First-principles data

Formula  System  Method  Remark  Energy relative to bulk rutile (P42/mnm) [meV per cation]
a free-standing (110) film of 4 cation layers cut from rutile (P42/mnm) TiO2  in-plane lattice relaxed, with areas as cut, bare  r2SCAN on r2SCAN+rVV10 geometries  not checked against measurements; these methods wrongly put other TiO2 phases below rutile  176.5